Relaxed structures from a DFT study of these cases:
- an O vacancy with added NH near the interface of amorphous HfO2 on amorphous In2O3
- an O vacancy near the interface of amorphous HfO2 on amorphous In2O3

They can include metastable forms and reference structures, such as a clean host or a free molecule. Learned potentials proposed many of the starting structures, and made any amorphous part.

A periodic cell (HHf40In52NO157, charge +5, net moment 1 μB), relaxed in r2SCAN:
251
Lattice="11 0 0 0 11 0 0 0 26.2338" pbc="T T T"
Hf 7.692 8.111 0.18
O 5.819 9.455 0.223
Hf 5.587 5.429 0.298
O 9.499 7.14 0.277
O 10.942 4.521 0.418
In 1.823 5.571 0.437
O 1.033 0.761 0.535
O 3.877 6.38 0.517
In 9.762 0.183 0.612
O 7.688 0.874 0.71
O 2.676 3.609 0.943
O 2.678 9.538 1.155
In 0.718 2.783 1.25
In 4.329 8.259 1.317
In 5.708 0.323 1.359
O 3.754 1.22 1.55
O 6.464 7.157 1.587
O 8.622 9.358 1.624
O 9.864 1.947 1.864
In 10.644 8.337 1.853
In 7.893 2.862 2.023
O 1.442 7.126 2.032
O 5.58 4.555 2.076
In 2.1 0.126 2.433
O 6.083 1.979 2.631
In 4.177 3.02 2.659
O 1.048 4.991 2.838
O 0.189 10.145 3.023
O 1.339 2.008 3.199
O 8.178 4.698 3.155
O 5.559 10.149 3.199
O 4.287 7.459 3.337
In 7.441 9.216 3.287
In 6.33 6 3.42
In 10.118 5.359 3.554
O 10.012 7.448 3.685
In 2.449 6.424 3.784
In 10.275 1.474 3.905
O 8.246 2.011 4.079
O 3.498 4.499 4.117
O 7.111 7.606 4.447
O 2.643 10.564 4.481
In 6.314 0.96 4.558
O 4.303 2.002 4.627
In 1.602 3.598 4.6
O 10.46 3.511 4.702
In 4.228 9.066 4.772
O 7.863 10.443 4.895
In 0.766 9.559 4.989
O 2.241 8.032 5.195
In 8.154 3.721 5.309
O 6.314 5.068 5.367
In 8.905 7.544 5.546
O 1.313 5.555 5.557
O 10.719 0.468 5.659
In 4.75 3.712 5.808
O 9.219 5.52 5.756
In 3.181 0.86 6.118
O 5.077 10.704 6.122
O 6.652 2.461 6.168
O 1.809 2.537 6.389
O 10.343 8.861 6.421
O 4.585 7.931 6.577
In 9.003 10.548 6.592
In 10.786 4.79 6.898
In 2.613 6.716 6.911
In 5.966 6.365 7.101
O 4.112 5.195 7.237
O 7.635 7.795 7.169
In 0.337 1.557 7.527
O 4.191 2.329 7.461
O 9.714 3.035 7.465
O 1.884 10.865 7.628
In 6.027 1.424 7.845
In 5.699 9.385 7.787
O 7.404 10.79 7.977
O 1.459 4.896 8.146
O 10.122 0.065 8.383
O 1.454 7.574 8.385
In 2.951 3.585 8.543
O 7.11 5.16 8.55
In 0.427 9.333 8.568
O 9.824 5.571 8.9
O 5.935 7.725 9.023
O 4.739 10.979 9.009
In 8.217 7.076 9.078
In 8.679 3.688 9.207
O 1.501 2.107 9.362
In 2.705 0.297 9.631
O 6.641 2.452 9.574
O 9.582 8.704 9.561
In 0.746 6.063 9.679
In 8.64 10.736 9.854
O 3.981 4.175 10.226
In 5.985 4.49 10.199
O 1.42 9.886 10.442
O 9.455 2.118 10.489
In 5.635 0.918 10.82
O 6.798 10.158 10.789
O 3.565 7.501 11.04
In 5.659 8.07 11.028
In 0.417 2.684 11.122
O 7.881 4.423 11.233
O 1.365 4.619 11.197
O 7.813 7.371 11.168
O 3.655 1.208 11.324
O 0.394 7.132 11.396
O 5.632 5.957 11.714
In 9.643 8.25 11.72
In 3.507 5.493 11.83
In 2.005 8.494 11.943
O 9.245 10.345 11.87
In 8.386 2.741 12.347
O 6.799 1.398 12.452
O 0.983 1.426 12.769
O 10.309 3.667 12.817
In 7.485 5.942 12.782
In 0.243 5.548 12.893
In 3.106 2.26 13.031
O 5.957 8.925 12.97
In 7.382 10.477 13.069
O 4.326 3.957 13.23
O 2.366 6.258 13.447
O 9.373 6.794 13.352
O 0.256 8.838 13.381
In 10.502 10.794 13.448
O 3.197 9.058 13.568
O 9.292 1.533 13.918
O 1.642 3.678 14.07
O 7.297 3.733 14.18
O 6.047 6.327 14.501
Hf 4.94 8.332 14.504
O 8.86 9.503 14.464
O 3.741 1.072 14.581
Hf 0.122 2.492 14.55
Hf 5.428 4.249 14.892
In 2.418 10.445 14.891
H 1.969 8.039 14.966
O 6.968 0.407 15.075
O 0.299 6.08 15.063
Hf 10.296 7.873 15.053
O 0.591 0.384 15.187
Hf 2.165 5.237 15.248
Hf 8.018 2.211 15.546
O 9.736 3.574 15.579
O 1.492 8.457 15.709
O 6.56 8.625 15.672
N 3.72 6.81 15.821
O 3.595 3.872 15.89
O 4.185 9.757 15.875
O 8.883 6.473 16.078
Hf 5.014 0.671 16.176
O 5.979 2.606 16.205
Hf 8.098 10.06 16.393
O 9.243 0.82 16.506
O 0.959 2.438 16.52
Hf 7.033 6.886 16.586
O 5.794 5.234 16.731
O 9.975 9.091 16.718
O 3.971 7.272 16.951
Hf 9.417 4.742 17.159
O 1.76 5.1 17.263
Hf 0.156 0.808 17.402
O 8.127 3.215 17.422
O 6.334 10.77 17.435
O 3.637 1.115 17.554
Hf 2.601 3.192 17.628
Hf 2.16 8.37 17.761
O 7.777 8.362 17.818
O 1.429 10.248 17.851
Hf 6.349 3.914 18.074
O 0.469 7.431 18.15
O 7.679 5.597 18.279
O 4.449 3.387 18.533
O 10.601 4.43 18.695
O 8.528 10.392 18.725
Hf 9.805 8.631 18.795
O 1.532 1.7 18.895
O 10.114 1.544 19.014
Hf 6.578 9.713 19.101
O 2.903 6.674 19.245
O 3.251 9.171 19.244
Hf 2.986 0.225 19.388
Hf 1.092 5.793 19.38
O 5.809 7.873 19.357
O 2.175 3.973 19.589
O 9.055 7.203 19.912
O 5.023 10.818 19.865
Hf 0.234 2.916 20.119
O 6.139 4.445 20.094
Hf 7.143 6.4 20.227
O 10.469 9.868 20.235
Hf 8.962 0.578 20.405
Hf 4.13 3.61 20.522
Hf 4.01 7.677 20.508
O 7.224 1.796 20.555
O 0.518 7.383 20.686
O 3.638 1.688 20.792
O 7.236 10.221 21.006
O 0.256 4.866 21.146
O 1.906 10.74 21.167
O 9.594 2.456 21.319
O 8.439 5.116 21.259
O 5.437 6.626 21.456
Hf 5.678 0.759 21.563
Hf 0.821 9.093 21.725
Hf 7.473 3.474 21.82
O 1.106 2.447 21.941
O 3.222 4.742 21.906
Hf 9.894 6.509 21.853
O 7.782 7.553 21.986
O 2.786 8.064 22.026
O 5.39 2.813 22.134
O 9.329 0.096 22.354
O 10 8.494 22.638
O 4.253 10.892 22.687
Hf 2.467 1.024 22.788
Hf 8.054 9.528 22.865
Hf 1.329 4.4 22.984
O 6.449 4.776 23.15
O 0.66 6.405 23.188
Hf 10.232 1.743 23.277
Hf 6.45 6.793 23.367
O 6.786 0.314 23.461
O 8.232 2.795 23.519
Hf 4.441 4.376 23.583
O 6.143 8.826 23.583
O 0.805 0.553 23.784
O 2.996 2.798 23.751
O 1.149 8.99 23.815
O 9.227 6.239 23.896
O 4.537 6.416 23.933
O 10.794 3.609 23.995
Hf 2.608 7.283 23.986
O 2.503 5.181 24.481
Hf 5.008 10.272 24.501
Hf 10.461 7.83 24.685
O 3.121 0.385 24.841
O 8.562 8.978 24.776
O 3.517 8.871 24.931
O 9.344 1.101 25.007
Hf 7.415 1.76 25.08
In 9.387 4.67 25.277
O 6.877 6.531 25.378
O 5.472 1.095 25.534
O 4.98 3.842 25.466
Hf 1.763 10.046 25.544
O 1.268 7.312 25.605
In 3.557 2.203 25.822
O 7.798 3.597 26.186
O 10.847 9.457 26.209

A periodic cell (HHf40In52NO157, charge +6), relaxed in r2SCAN:
251
Lattice="11 0 0 0 11 0 0 0 26.2338" pbc="T T T"
O 7.801 3.774 0.008
O 9.569 7.147 0.225
Hf 7.74 8.13 0.218
Hf 5.847 5.354 0.325
O 5.827 9.403 0.27
O 0.084 4.566 0.372
In 1.936 5.648 0.395
O 4.093 6.308 0.394
In 9.806 0.26 0.627
O 1.027 0.812 0.59
O 7.706 0.958 0.724
O 2.768 3.665 0.958
O 2.775 9.67 1.075
In 4.185 8.181 1.248
In 5.729 0.286 1.406
In 0.792 2.894 1.403
O 3.79 1.245 1.578
O 6.733 6.971 1.56
O 8.679 9.379 1.613
In 10.817 8.256 1.829
O 9.908 2.009 1.916
O 1.669 7.175 1.931
In 7.917 2.844 2.074
O 5.656 4.496 2.105
In 2.138 0.116 2.458
O 6.117 1.938 2.681
In 4.234 3.006 2.701
O 1.025 4.682 2.9
O 0.271 10.051 3.018
O 8.229 4.648 3.226
O 1.356 1.899 3.291
O 4.383 7.385 3.264
In 7.547 9.189 3.299
O 5.654 10.13 3.261
In 6.331 5.988 3.441
In 10.187 5.292 3.612
In 2.421 6.324 3.663
O 10.089 7.39 3.686
In 10.302 1.434 3.956
O 8.272 1.929 4.108
O 3.54 4.467 4.144
O 7.15 7.587 4.458
O 2.724 10.465 4.493
In 6.36 0.89 4.587
In 1.644 3.523 4.632
O 4.332 1.945 4.662
In 4.307 8.967 4.743
O 10.453 3.431 4.872
O 7.938 10.371 4.939
In 0.827 9.445 4.966
O 2.319 7.922 5.13
In 8.149 3.68 5.287
O 6.315 5.022 5.375
O 1.292 5.503 5.532
In 8.93 7.487 5.562
O 10.79 0.363 5.665
In 4.774 3.638 5.837
O 9.193 5.473 5.834
In 3.235 0.769 6.118
O 6.681 2.424 6.203
O 5.165 10.662 6.175
O 1.87 2.454 6.417
O 10.405 8.756 6.442
O 4.639 7.864 6.587
In 9.079 10.467 6.614
In 10.79 4.634 6.845
In 2.62 6.627 6.839
In 5.973 6.271 7.108
O 7.617 7.745 7.203
O 4.106 5.118 7.251
In 0.403 1.445 7.516
O 4.22 2.243 7.519
O 9.765 2.893 7.533
O 1.944 10.744 7.627
In 6.046 1.299 7.822
In 5.8 9.259 7.795
O 7.479 10.716 8.017
O 1.429 4.773 8.123
O 1.56 7.485 8.4
O 10.216 10.942 8.395
In 2.968 3.524 8.547
O 7.072 5.081 8.582
In 0.467 9.205 8.567
O 9.787 5.481 8.936
O 4.798 10.822 9.018
In 8.638 3.583 9.134
In 8.216 6.992 9.101
O 5.966 7.63 9.143
O 1.564 1.987 9.362
In 2.751 0.144 9.594
O 6.603 2.356 9.589
In 0.727 5.982 9.611
O 9.592 8.603 9.588
In 8.717 10.67 9.85
O 3.949 4.277 10.231
In 5.955 4.41 10.238
O 9.431 1.915 10.414
O 1.458 9.764 10.474
In 5.664 0.761 10.782
O 6.899 10.055 10.85
In 0.399 2.562 11.02
O 7.895 4.247 11.132
O 1.36 4.506 11.126
In 5.756 7.954 11.161
O 3.687 1.02 11.298
O 0.416 7.07 11.337
O 7.862 7.235 11.275
O 3.679 7.489 11.481
In 9.678 8.174 11.739
In 3.463 5.431 11.95
O 9.293 10.282 11.888
O 5.715 5.811 11.996
In 1.944 8.449 12.067
In 8.359 2.516 12.187
O 6.692 1.34 12.497
O 10.205 3.549 12.665
In 0.23 5.385 12.722
In 7.709 5.616 12.727
O 1.001 1.441 12.753
In 3.07 2.034 12.954
O 5.776 9.103 13.011
In 7.396 10.446 13.068
O 4.165 3.777 13.172
O 9.492 6.568 13.387
O 2.055 6.262 13.482
O 0.138 8.715 13.453
In 10.459 10.693 13.509
O 9.182 1.469 13.873
O 2.889 9.19 13.86
O 1.386 3.855 14.105
O 7.163 3.86 14.102
Hf 0.018 2.509 14.472
O 8.762 9.454 14.478
O 4.599 6.433 14.632
Hf 4.767 8.645 14.557
O 3.728 1.094 14.692
H 1.876 8.14 14.816
Hf 5.226 4.049 14.863
O 6.89 0.382 15.141
O 0.431 0.508 15.14
Hf 10.179 7.725 15.157
In 2.29 10.658 15.269
Hf 1.809 5.349 15.375
Hf 7.964 2.257 15.486
O 9.608 3.549 15.455
N 3.731 6.467 15.596
O 1.445 7.802 15.637
O 10.87 5.806 15.706
O 6.435 8.554 15.679
O 3.419 3.947 15.836
O 5.891 2.608 16.147
O 8.575 6.618 16.086
O 4.077 9.819 16.105
Hf 5.037 0.68 16.289
Hf 8.127 10.1 16.388
O 9.165 0.878 16.49
O 0.903 2.509 16.518
O 5.899 5.265 16.469
O 4.014 7.288 16.486
O 10.012 9.132 16.657
Hf 9.433 4.902 16.987
Hf 6.811 7.089 16.99
O 8.074 3.302 17.305
O 1.45 10.303 17.293
Hf 0.069 0.899 17.392
O 1.916 5.211 17.402
O 3.674 1.226 17.639
Hf 2.187 8.334 17.62
O 6.318 10.776 17.577
Hf 2.591 3.232 17.657
O 7.941 8.522 17.811
Hf 6.379 4.045 18.015
O 0.494 7.497 18.075
O 7.648 5.656 18.338
O 4.457 3.591 18.444
O 10.613 4.615 18.592
O 8.617 10.491 18.738
Hf 9.922 8.7 18.829
O 1.48 1.683 18.901
O 5.85 7.76 18.874
O 10.054 1.732 18.976
O 2.957 6.936 19.129
Hf 6.718 9.654 19.141
O 2.789 9.361 19.198
Hf 1.186 5.88 19.346
Hf 2.931 0.337 19.446
O 2.187 3.973 19.587
O 8.894 7.451 19.927
Hf 0.199 3.051 20.11
O 6.143 4.495 20.088
O 10.642 10.062 20.121
O 4.933 10.184 20.151
Hf 7.147 6.428 20.326
Hf 8.988 0.692 20.402
Hf 4.057 8.134 20.38
O 7.209 1.824 20.548
Hf 4.229 3.642 20.491
O 0.396 7.516 20.536
O 3.982 1.645 20.559
O 7.337 10.283 21.008
O 0.294 4.96 21.087
O 8.512 5.165 21.192
O 1.94 10.923 21.246
O 9.588 2.567 21.332
O 5.478 7.091 21.304
Hf 5.734 0.715 21.619
Hf 0.865 9.196 21.657
Hf 7.482 3.535 21.802
O 3.278 4.746 21.838
Hf 9.915 6.596 21.844
O 1.153 2.532 21.893
O 2.77 8.201 21.876
O 7.846 7.567 22.089
O 5.417 2.853 22.162
O 9.398 0.185 22.337
O 10.046 8.601 22.583
O 4.242 0.057 22.765
Hf 2.424 1.125 22.908
Hf 1.369 4.475 22.942
O 6.404 5.002 22.88
Hf 8.132 9.616 22.891
O 0.789 6.532 23.015
Hf 10.197 1.868 23.325
O 6.82 0.451 23.436
Hf 6.36 6.982 23.369
O 8.189 2.935 23.541
Hf 4.458 4.463 23.546
O 6.164 9.006 23.529
O 4.467 6.535 23.724
O 1.184 9.144 23.75
O 3.007 2.901 23.758
O 0.773 0.722 23.898
O 10.802 3.74 23.932
O 9.422 6.311 23.887
Hf 2.59 7.384 23.879
O 2.538 5.271 24.427
Hf 4.995 10.338 24.547
Hf 10.504 7.951 24.66
O 8.596 9.036 24.773
O 3.117 0.491 24.895
O 3.529 8.947 24.877
O 9.305 1.218 25.024
Hf 7.384 1.899 25.122
O 6.907 6.607 25.281
O 5.151 3.844 25.355
In 9.48 4.833 25.364
O 1.308 7.386 25.516
O 5.5 1.106 25.584
Hf 1.762 10.142 25.569
In 3.626 2.287 25.858
O 10.867 9.505 26.204

A periodic cell (HHf40In52NO157, charge +6), relaxed in r2SCAN:
251
Lattice="11 0 0 0 11 0 0 0 26.2338" pbc="T T T"
Hf 7.667 8.096 0.226
Hf 5.72 5.367 0.312
O 9.503 7.101 0.277
O 5.767 9.365 0.269
O 0.964 0.777 0.514
O 3.97 6.287 0.469
In 1.853 5.616 0.633
In 9.719 0.136 0.654
O 7.652 0.839 0.714
O 2.558 3.603 0.79
O 10.691 4.587 0.755
O 2.774 9.804 1.019
In 0.684 2.757 1.231
In 4.013 8.192 1.255
In 5.657 0.252 1.384
O 3.75 1.311 1.564
O 6.628 6.971 1.552
O 8.666 9.331 1.629
In 10.822 8.305 1.85
O 9.833 1.921 1.893
In 7.863 2.843 2.037
O 1.767 7.389 1.978
O 5.643 4.49 2.09
In 2.093 0.166 2.427
O 6.108 1.905 2.644
In 4.253 3.018 2.69
O 1.254 4.894 2.791
In 10.194 5.224 2.914
O 0.242 10.1 3.016
O 8.199 4.705 3.135
O 1.297 1.984 3.202
O 4.376 7.456 3.3
In 7.513 9.247 3.313
O 5.622 10.166 3.269
In 6.261 6.06 3.412
O 10.166 7.22 3.591
In 2.42 6.476 3.745
In 10.27 1.546 3.96
O 8.265 2.085 4.113
O 3.608 4.525 4.108
O 7.263 7.588 4.418
In 1.686 3.627 4.495
O 2.709 10.592 4.452
In 6.373 0.989 4.582
O 4.343 2.015 4.637
O 10.49 3.667 4.651
In 4.297 9.088 4.731
O 7.955 10.517 4.861
In 0.846 9.588 4.976
In 8.187 3.855 5.235
O 2.327 8.078 5.196
O 6.327 5.129 5.326
In 9.056 7.369 5.47
O 10.757 0.447 5.647
O 1.485 5.569 5.562
In 4.798 3.739 5.8
In 3.228 0.883 6.082
O 5.151 10.74 6.136
O 6.683 2.551 6.167
O 9.094 5.473 6.23
O 1.816 2.592 6.354
O 10.421 8.783 6.359
O 4.681 7.941 6.535
In 9.052 10.431 6.568
In 10.924 4.654 6.682
In 2.717 6.763 6.881
In 6.066 6.386 7.049
O 7.71 7.867 7.145
O 4.168 5.208 7.268
O 4.216 2.308 7.446
In 0.387 1.518 7.498
O 9.855 3.002 7.507
O 1.94 10.865 7.583
In 5.803 9.382 7.748
In 6.077 1.422 7.788
O 7.473 10.805 7.949
O 1.388 4.858 8.176
O 10.195 10.998 8.338
In 2.953 3.603 8.425
O 1.6 7.584 8.426
O 7.149 5.17 8.521
In 0.485 9.298 8.519
O 5.937 7.73 9.031
O 4.799 10.963 8.987
In 8.765 3.736 9.135
In 8.255 7.081 9.058
O 9.8 5.599 9.25
O 1.557 2.099 9.352
O 6.699 2.413 9.55
In 2.776 0.308 9.556
O 9.642 8.688 9.56
In 0.772 6.096 9.666
In 8.707 10.78 9.802
In 6.026 4.428 10.104
O 4.029 4.014 10.156
O 9.488 2.075 10.418
O 1.478 9.91 10.387
In 5.668 0.898 10.768
O 6.896 10.2 10.761
In 0.45 2.682 11.048
In 5.672 7.989 11.033
O 7.873 4.39 11.22
O 7.797 7.372 11.192
O 3.687 1.074 11.348
O 1.469 4.659 11.297
O 3.526 7.369 11.304
O 0.451 7.141 11.432
In 3.547 5.315 11.713
O 5.631 5.857 11.672
In 9.649 8.255 11.679
O 9.284 10.374 11.834
In 1.99 8.604 11.914
In 8.376 2.666 12.203
O 6.748 1.42 12.475
O 0.998 1.458 12.741
O 10.269 3.61 12.702
In 0.065 5.509 12.791
In 7.484 5.876 12.76
O 5.897 9.038 12.878
In 3.096 2.153 12.991
In 7.414 10.498 12.993
O 4.204 3.901 13.258
O 0.252 8.924 13.315
O 9.348 6.805 13.359
In 10.512 10.849 13.401
O 3.144 8.971 13.647
O 9.238 1.574 13.882
O 1.491 3.783 14.053
O 7.195 3.875 14.194
O 8.883 9.569 14.442
Hf 0.065 2.478 14.513
O 3.374 6.037 14.52
O 6.1 6.422 14.485
Hf 5.049 8.427 14.497
O 3.668 1.075 14.649
O 0.695 6.429 14.582
Hf 5.329 4.343 14.896
Hf 10.26 8.003 15.005
H 1.722 8.082 15.029
In 2.391 10.42 14.951
O 6.936 0.47 15.091
O 0.577 0.453 15.174
N 3.648 6.901 15.38
Hf 7.968 2.311 15.484
O 9.77 3.669 15.527
Hf 1.684 4.973 15.623
O 6.657 8.685 15.643
O 1.33 8.626 15.734
O 4.198 9.735 15.916
O 5.862 2.691 16.133
O 9.048 6.521 16.083
Hf 5.046 0.664 16.162
O 3.379 4.018 16.151
O 2.982 6.783 16.435
Hf 8.088 10.152 16.433
O 9.226 0.918 16.467
O 0.978 2.537 16.529
Hf 7.141 6.898 16.528
O 5.707 5.364 16.717
O 9.93 9.185 16.724
Hf 9.518 4.764 17.241
O 0.611 5.285 17.216
O 8.079 3.252 17.335
Hf 0.121 0.83 17.403
O 6.301 10.786 17.456
O 3.648 1.058 17.596
Hf 2.721 2.867 17.742
Hf 2.103 8.382 17.781
O 7.73 8.373 17.821
O 1.438 10.293 17.838
Hf 6.345 3.991 18.03
O 7.69 5.642 18.212
O 0.417 7.59 18.259
O 4.519 3.308 18.573
O 8.471 10.428 18.717
Hf 9.729 8.673 18.81
O 1.498 1.609 18.932
O 10.09 1.514 19.023
O 10.3 4.351 19.013
O 2.775 6.624 19.086
Hf 6.515 9.705 19.131
O 5.731 7.87 19.347
O 3.201 9.108 19.29
O 2.09 3.987 19.401
Hf 0.913 5.784 19.405
Hf 2.934 0.135 19.501
O 9.054 7.191 19.904
O 4.982 10.809 19.897
O 6.17 4.458 20.048
Hf 0.198 2.889 20.162
Hf 7.141 6.405 20.224
O 10.427 9.856 20.262
Hf 8.934 0.574 20.44
Hf 3.921 7.523 20.47
O 7.215 1.781 20.588
Hf 4.183 3.586 20.558
O 0.492 7.328 20.743
O 3.558 1.698 20.803
O 7.226 10.206 21.012
O 0.278 4.832 21.209
O 1.871 10.709 21.209
O 8.416 5.118 21.268
O 9.568 2.439 21.358
O 5.417 6.587 21.41
Hf 5.692 0.728 21.61
Hf 7.477 3.469 21.847
O 3.205 4.74 21.829
Hf 0.788 9.047 21.754
Hf 9.867 6.483 21.904
O 1.049 2.431 22.004
O 7.756 7.552 21.976
O 2.757 8.019 21.997
O 5.388 2.803 22.107
O 9.319 0.092 22.39
O 9.974 8.47 22.652
O 4.237 10.884 22.697
Hf 2.463 1.038 22.808
Hf 8.053 9.519 22.904
Hf 1.308 4.374 23.037
O 6.417 4.782 23.127
O 0.635 6.384 23.209
Hf 10.208 1.746 23.334
Hf 6.413 6.803 23.353
O 6.775 0.324 23.465
O 8.226 2.799 23.552
Hf 4.406 4.414 23.592
O 6.13 8.841 23.581
O 2.987 2.823 23.709
O 0.796 0.536 23.827
O 1.124 8.956 23.828
O 9.216 6.208 23.905
O 4.501 6.458 23.861
Hf 2.565 7.259 23.999
O 10.809 3.601 24.151
O 2.533 5.179 24.443
Hf 4.973 10.232 24.536
Hf 10.447 7.803 24.723
O 3.12 0.439 24.803
O 8.555 8.961 24.792
O 3.458 8.871 24.936
O 9.315 1.089 25.044
Hf 7.383 1.749 25.111
O 6.886 6.538 25.325
O 5.012 3.816 25.425
In 9.345 4.722 25.367
Hf 1.702 10.156 25.486
O 5.457 1.038 25.56
O 1.222 7.18 25.615
In 3.581 2.226 25.813
O 7.721 3.628 26.213
O 10.86 9.433 26.207

A periodic cell (HHf40In52NO157, charge +5, net moment 1 μB), relaxed in r2SCAN:
251
Lattice="11 0 0 0 11 0 0 0 26.2338" pbc="T T T"
Hf 7.657 8.089 0.218
Hf 5.705 5.362 0.303
O 9.494 7.103 0.28
O 5.756 9.364 0.271
O 0.956 0.777 0.513
O 3.957 6.288 0.459
In 9.71 0.133 0.65
In 1.841 5.611 0.627
O 7.641 0.839 0.712
O 10.679 4.581 0.748
O 2.553 3.601 0.802
O 2.758 9.797 1.02
In 0.674 2.757 1.239
In 4.006 8.19 1.249
In 5.642 0.254 1.38
O 6.614 6.968 1.547
O 3.733 1.307 1.562
O 8.655 9.333 1.621
In 10.811 8.3 1.842
O 9.824 1.917 1.891
In 7.849 2.835 2.026
O 1.753 7.378 1.977
O 5.611 4.497 2.088
In 2.079 0.164 2.426
O 6.087 1.912 2.635
In 4.223 3.022 2.688
O 1.231 4.886 2.795
In 10.175 5.221 2.913
O 0.234 10.092 3.016
O 8.18 4.702 3.121
O 1.286 1.985 3.21
O 4.361 7.456 3.297
In 7.505 9.254 3.306
O 5.613 10.169 3.265
In 6.243 6.064 3.407
O 10.144 7.219 3.58
In 2.402 6.472 3.747
In 10.255 1.548 3.962
O 8.247 2.081 4.099
O 3.577 4.526 4.116
O 7.244 7.596 4.409
O 2.703 10.589 4.45
In 1.647 3.635 4.518
In 6.36 0.989 4.574
O 4.335 2.019 4.632
O 10.46 3.664 4.658
In 4.292 9.084 4.733
O 7.952 10.519 4.856
In 0.842 9.589 4.978
In 8.176 3.856 5.222
O 2.321 8.072 5.198
O 6.313 5.134 5.321
In 9.04 7.38 5.458
O 10.75 0.45 5.646
O 1.441 5.578 5.57
In 4.786 3.744 5.796
In 3.224 0.885 6.079
O 5.148 10.74 6.126
O 6.674 2.555 6.155
O 9.069 5.482 6.205
O 10.412 8.783 6.349
O 1.816 2.584 6.354
O 4.677 7.944 6.536
In 9.047 10.431 6.568
In 10.887 4.698 6.742
In 2.704 6.753 6.885
In 6.062 6.386 7.059
O 7.709 7.875 7.141
O 4.167 5.211 7.263
O 4.213 2.314 7.443
In 0.384 1.527 7.501
O 9.852 3.007 7.518
O 1.937 10.871 7.577
In 6.077 1.428 7.779
In 5.806 9.381 7.752
O 7.473 10.813 7.944
O 1.421 4.882 8.172
O 10.193 0.003 8.335
In 2.962 3.604 8.446
O 1.597 7.592 8.424
O 7.154 5.174 8.522
In 0.486 9.305 8.527
In 8.277 7.077 9.047
O 5.935 7.723 9.026
O 4.801 10.966 8.965
O 9.84 5.59 9.145
In 8.762 3.725 9.16
O 1.553 2.11 9.358
In 2.779 0.315 9.547
O 6.7 2.422 9.536
O 9.652 8.692 9.559
In 0.792 6.099 9.684
In 8.713 10.785 9.81
In 6.032 4.442 10.116
O 4.034 4.043 10.163
O 9.49 2.07 10.442
O 1.476 9.925 10.379
In 5.69 0.884 10.749
O 6.897 10.174 10.737
In 5.694 7.979 11.036
In 0.449 2.703 11.068
O 7.895 4.395 11.2
O 7.835 7.347 11.169
O 3.71 1.071 11.317
O 1.479 4.668 11.3
O 3.528 7.378 11.3
O 0.466 7.147 11.438
In 3.557 5.336 11.746
O 5.649 5.862 11.683
In 9.665 8.258 11.688
O 9.278 10.373 11.839
In 2.002 8.628 11.916
In 8.372 2.691 12.248
O 6.769 1.396 12.447
O 10.274 3.637 12.704
O 1.034 1.512 12.766
In 0.107 5.519 12.836
In 7.518 5.883 12.771
O 5.957 8.974 12.879
In 3.134 2.138 12.967
In 7.411 10.481 13.004
O 4.201 3.888 13.227
O 0.26 8.959 13.305
O 9.384 6.823 13.367
In 10.509 10.881 13.398
O 3.187 9.132 13.567
O 9.268 1.592 13.894
O 7.188 3.826 14.148
O 1.458 3.893 14.117
O 6.268 6.374 14.497
Hf 4.996 8.499 14.512
O 8.889 9.567 14.454
Hf 0.098 2.517 14.56
O 3.636 6.01 14.603
O 0.744 6.517 14.576
O 3.669 1.121 14.662
Hf 5.308 4.397 14.878
In 2.388 10.459 14.95
Hf 10.296 8.034 15.01
O 6.925 0.473 15.078
H 1.774 8.053 15.084
O 0.56 0.44 15.164
Hf 7.967 2.326 15.488
O 9.739 3.669 15.517
N 3.827 6.993 15.5
Hf 1.865 5.138 15.607
O 6.637 8.689 15.645
O 1.378 8.656 15.737
O 4.213 9.809 15.896
O 5.885 2.714 16.148
O 3.381 3.9 16.129
O 9.1 6.546 16.104
Hf 5.047 0.723 16.171
Hf 8.073 10.149 16.423
O 9.194 0.913 16.476
Hf 7.146 6.886 16.482
O 0.918 2.427 16.573
O 3.065 6.809 16.56
O 5.706 5.365 16.717
O 9.973 9.257 16.744
Hf 9.551 4.768 17.216
O 0.724 5.194 17.191
O 8.093 3.278 17.337
Hf 0.076 0.752 17.412
O 6.3 10.806 17.456
O 3.634 1.067 17.609
Hf 2.663 2.859 17.728
Hf 2.103 8.334 17.776
O 7.746 8.38 17.796
O 1.463 10.266 17.852
Hf 6.334 3.991 18.011
O 7.688 5.648 18.2
O 0.399 7.528 18.23
O 4.487 3.328 18.56
O 8.465 10.417 18.731
Hf 9.728 8.657 18.797
O 10.063 1.507 19.029
O 1.471 1.572 18.961
O 10.315 4.356 18.995
Hf 6.515 9.7 19.117
O 2.775 6.588 19.158
O 3.215 9.082 19.276
O 2.077 3.951 19.434
Hf 0.922 5.762 19.414
O 5.748 7.862 19.356
Hf 2.919 0.112 19.473
O 9.042 7.186 19.908
O 4.975 10.796 19.887
O 6.168 4.441 20.044
Hf 0.185 2.869 20.15
Hf 7.136 6.39 20.198
O 10.427 9.842 20.251
Hf 8.918 0.564 20.442
Hf 4.157 3.576 20.537
Hf 3.928 7.526 20.48
O 7.202 1.77 20.591
O 0.48 7.322 20.735
O 3.564 1.678 20.803
O 7.207 10.198 21.014
O 0.26 4.823 21.215
O 1.873 10.688 21.21
O 8.405 5.112 21.273
O 9.554 2.432 21.362
O 5.417 6.561 21.409
Hf 5.665 0.725 21.59
Hf 0.781 9.036 21.748
Hf 7.462 3.462 21.84
O 3.187 4.72 21.838
Hf 9.855 6.478 21.895
O 1.035 2.416 22.003
O 7.748 7.548 21.977
O 2.75 8.009 22.004
O 5.373 2.801 22.104
O 9.31 0.08 22.39
O 9.966 8.463 22.651
O 4.23 10.869 22.697
Hf 2.454 1.024 22.798
Hf 8.037 9.508 22.896
Hf 1.3 4.365 23.031
O 6.413 4.765 23.143
O 0.628 6.378 23.207
Hf 10.2 1.737 23.326
Hf 6.406 6.788 23.34
O 6.763 0.315 23.47
O 8.216 2.792 23.55
Hf 4.397 4.399 23.581
O 6.119 8.826 23.586
O 2.974 2.808 23.713
O 0.788 0.526 23.825
O 1.115 8.947 23.828
O 9.209 6.2 23.906
O 4.491 6.444 23.854
Hf 2.557 7.248 23.998
O 10.802 3.588 24.15
O 2.519 5.168 24.446
Hf 4.966 10.226 24.532
Hf 10.436 7.797 24.717
O 3.111 0.429 24.8
O 8.546 8.956 24.789
O 3.449 8.861 24.939
O 9.306 1.082 25.041
Hf 7.372 1.734 25.098
O 6.873 6.534 25.321
O 4.991 3.81 25.426
In 9.333 4.702 25.353
Hf 1.694 10.147 25.48
O 5.444 1.035 25.56
O 1.209 7.175 25.616
In 3.563 2.22 25.809
O 7.705 3.623 26.207
O 10.851 9.432 26.205
